When MnBe2RbCl8 (space group P-1, triclinic) is calculated with r2SCAN+U+rVV10 shifted to the HSE06 gap, the refractive index at 589 nm (at 26° from c) is 1.53, the refractive index at 589 nm (at 17° from a) is 1.60 and the refractive index at 589 nm (at 19° from b) is 1.75.
We ran r2SCAN shifted to the HSE06 gap on Sr2HgB2O6 (space group C2/m, monoclinic) and found that its refractive index at 589 nm (at 12° from a) is 1.82, its refractive index at 589 nm (at 39° from c) is 1.87 and its refractive index at 589 nm (along b) is 1.90.
We ran r2SCAN shifted to the HSE06 gap on PuYK2O4 (space group P2/m, monoclinic) and found that its refractive index at 589 nm (nearly perpendicular to the ab plane) is 1.85, its refractive index at 589 nm (at 6° from a) is 2.00 and its refractive index at 589 nm (along b) is 2.07.
When caesium difluorophosphate (space group Pnma, orthorhombic) is calculated with r2SCAN shifted to the HSE06 gap, the refractive index at 589 nm (along a) is 1.46, the refractive index at 589 nm (along b) is 1.51 and the refractive index at 589 nm (along c) is 1.47.
When TlGeAsO4 (space group P2_1/m, monoclinic) is calculated with r2SCAN+rVV10 shifted to the HSE06 gap, the refractive index at 589 nm (at 45° from a) is 1.95, the refractive index at 589 nm (along b) is 1.96 and the refractive index at 589 nm (at 30° from c) is 1.97.
When ThCdRb2O4 (space group P2/m, monoclinic) is calculated with r2SCAN shifted to the HSE06 gap, the refractive index at 589 nm (nearly perpendicular to the ab plane) is 1.87, the refractive index at 589 nm (at 9° from a) is 1.94 and the refractive index at 589 nm (along b) is 1.96.
When KCs3OBr2 (space group Immm, orthorhombic) is calculated with r2SCAN+rVV10 shifted to the HSE06 gap, the refractive index at 589 nm (along a) is 1.66, the refractive index at 589 nm (along b) is 1.69 and the refractive index at 589 nm (along c) is 1.77.
We ran r2SCAN shifted to the HSE06 gap on CsBaB3H12 (space group P2_12_12, orthorhombic) and found that its refractive index at 589 nm (along a) is 1.62, its refractive index at 589 nm (along b) is 1.62 and its refractive index at 589 nm (along c) is 1.63.
When Al2Ga4O9 (space group P-3c1, trigonal) is calculated with r2SCAN shifted to the HSE06 gap, the refractive index at 589 nm (across c) is 1.88 and the refractive index at 589 nm (along c) is 1.85.
When Be4P6S18 (space group C2/m, monoclinic) is calculated with r2SCAN+rVV10 shifted to the HSE06 gap, the refractive index at 589 nm (at 33° from c) is 2.28, the refractive index at 589 nm (at 26° from a) is 2.46 and the refractive index at 589 nm (along b) is 2.50.
We ran r2SCAN shifted to the HSE06 gap on CsCaCuF6 (space group Imma) and found that its refractive index at 589 nm (along a) is 1.70, its refractive index at 589 nm (along b) is 1.58 and its refractive index at 589 nm (along c) is 1.60.
When MnCaOS (space group Cmc2_1, orthorhombic) is calculated with r2SCAN shifted to the HSE06 gap, the refractive index at 589 nm (along a) is 2.27, the refractive index at 589 nm (along b) is 2.16 and the refractive index at 589 nm (along c) is 2.14.
We ran r2SCAN+rVV10 shifted to the HSE06 gap on SbBO3 (space group C2/c) and found that its refractive index at 589 nm (at 6° from a) is 1.90, its refractive index at 589 nm (along b) is 1.95 and its refractive index at 589 nm (nearly perpendicular to the ab plane) is 1.99.
We ran r2SCAN+rVV10 shifted to the HSE06 gap on Cu2Ba2Te2S (space group C2/m, monoclinic) and found that its refractive index at 589 nm (nearly perpendicular to the bc plane) is 2.98, its refractive index at 589 nm (along b) is 3.12 and its refractive index at 589 nm (at 4° from c) is 3.25.
We ran r2SCAN shifted to the HSE06 gap on EuCa2SbO6 (space group Pc, monoclinic) and found that its refractive index at 589 nm (at 14° from c) is 1.88, its refractive index at 589 nm (at 48° from a) is 1.91 and its refractive index at 589 nm (along b) is 1.93.
When MnLiK2H6 (space group P-3m1, trigonal) is calculated with r2SCAN shifted to the HSE06 gap, the refractive index at 589 nm (across c) is 1.67 and the refractive index at 589 nm (along c) is 1.71.
We ran r2SCAN+rVV10 shifted to the HSE06 gap on BiLaOSe2 (space group P4/nmm, tetragonal) and found that its refractive index at 589 nm (across c) is 3.38 and its refractive index at 589 nm (along c) is 3.53.
When CaEuO2H2Cl2 (space group P3m1, trigonal) is calculated with r2SCAN shifted to the HSE06 gap, the refractive index at 589 nm (across c) is 1.80 and the refractive index at 589 nm (along c) is 1.73.
When C20H22N4O6S2 (space group P-1, triclinic) is calculated with r2SCAN+rVV10 shifted to the HSE06 gap, the refractive index at 589 nm (at 36° from b) is 1.53, the refractive index at 589 nm (nearly perpendicular to the ab plane) is 1.84 and the refractive index at 589 nm (at 30° from a) is 2.01.
We ran r2SCAN+rVV10 shifted to the HSE06 gap on Cs3Bi2UTe6 (space group C2/m) and found that its refractive index at 589 nm (perpendicular to the ab plane) is 2.88, its refractive index at 589 nm (at 18° from a) is 3.05 and its refractive index at 589 nm (at 18° from b) is 3.09.
When YbMnP2O8 (space group P-1, triclinic) is calculated with r2SCAN+U shifted to the HSE06 gap, the refractive index at 589 nm (at 41° from a) is 1.72, the refractive index at 589 nm (at 27° from c) is 1.82 and the refractive index at 589 nm (at 24° from b) is 1.90.
We ran r2SCAN+rVV10 shifted to the HSE06 gap on OsTlNa2Br8 (space group P2/m, monoclinic) and found that its refractive index at 589 nm (along b) is 0.73, its refractive index at 589 nm (at 36° from a) is 2.39 and its refractive index at 589 nm (at 34° from c) is 2.83.
When TlAsBr4 (space group C2/c) is calculated with r2SCAN+rVV10 shifted to the HSE06 gap, the refractive index at 589 nm (along b) is 2.36, the refractive index at 589 nm (at 13° from a) is 2.42 and the refractive index at 589 nm (at 45° from c) is 2.89.
When InYTe3 (space group Ama2, orthorhombic) is calculated with r2SCAN+rVV10 shifted to the HSE06 gap, the refractive index at 589 nm (along a) is 3.34, the refractive index at 589 nm (along b) is 3.08 and the refractive index at 589 nm (along c) is 3.82.
When Al2CaBa2P4 (space group C2/m, monoclinic) is calculated with r2SCAN+rVV10 shifted to the HSE06 gap, the refractive index at 589 nm (along b) is 3.11, the refractive index at 589 nm (at 30° from a) is 3.26 and the refractive index at 589 nm (at 50° from c) is 3.41.
When FeCsF3 (space group Cmmm, orthorhombic) is calculated with r2SCAN+U shifted to the HSE06 gap, the refractive index at 589 nm (along a) is 1.63, the refractive index at 589 nm (along b) is 1.61 and the refractive index at 589 nm (along c) is 1.62.
We ran r2SCAN shifted to the HSE06 gap + spin-orbit coupling on CsPbBr2Cl (space group Cmcm) and found that its refractive index at 589 nm (along a) is 2.14, its refractive index at 589 nm (along b) is 2.07 and its refractive index at 589 nm (along c) is 2.06.
When C11H8Cl2N2OS (space group P-1) is calculated with r2SCAN+rVV10 shifted to the HSE06 gap, the refractive index at 589 nm (at 22° from a) is 1.75, the refractive index at 589 nm (at 15° from c) is 1.83 and the refractive index at 589 nm (at 23° from b) is 2.04.
When NdSmO2(O2) (space group Cm) is calculated with r2SCAN shifted to the HSE06 gap, the refractive index at 589 nm (at 42° from c) is 1.94, the refractive index at 589 nm (along b) is 1.95 and the refractive index at 589 nm (at 35° from a) is 2.06.
We ran r2SCAN shifted to the HSE06 gap on Ga2ZnTeO6 (space group C2/c, monoclinic) and found that its refractive index at 589 nm (along b) is 2.02, its refractive index at 589 nm (perpendicular to the bc plane) is 2.10 and its refractive index at 589 nm (along c) is 2.14.
We ran r2SCAN+rVV10 shifted to the HSE06 gap on C19H15NO5 (space group P-1) and found that its refractive index at 589 nm (at 40° from c) is 1.66, its refractive index at 589 nm (at 51° from a) is 1.89 and its refractive index at 589 nm (at 42° from b) is 2.00.
We ran r2SCAN shifted to the HSE06 gap on Pu3PtNa3S8 (space group R-3m, rhombohedral) and found that its refractive index at 589 nm (across c) is 3.65 and its refractive index at 589 nm (along c) is 2.37.